First-principles data

MVS gives a neutral Bi interstitial in Pd6AgBi in P4/mmm (32-atom cell) an average DOS within approximately ±0.4 eV of the Fermi level of 0.477 states/eV per atom.

DFT-r2SCAN predicts that Rb$_{Sr}$ in orthorhombic SrSnO$_3$ in Imma (1 in 6) has a lattice parameter a of 5.750 Å, a lattice parameter b of 8.112 Å, a cell parameter along the c axis of 5.783 Å, an average bond length at the dopant site (5 nearest neighbors) of 2.867 Å and a ΔV/V (per-atom volumes) of 1.154 %.

DFT (LDA) gives a sheet of monoclinic W$_2$MoS$_6$ in Cm (2 layers) (remark: doubtful) a CBM depth below vacuum of 4.37 eV.

MS-PBEl gives Pb substituting for Zr (site 1 of 4) in HfZr4MoN6 in P3m1 (1 in 16) an average DOS within approximately ±0.4 eV of the Fermi level of 0.358 states/eV per atom.